Within LDA, Ge₃Si₂Sn₃ (P3m1) is found to have an E_form of 0.1 eV atom⁻¹.
Within LDA, InP ([110]–[001] shear strain: +3.6%) is found to have a calculated minimum direct band gap of 0.326 eV. In experiments on unstrained InP (F-43m), the band gap is 1.3 eV (300 K).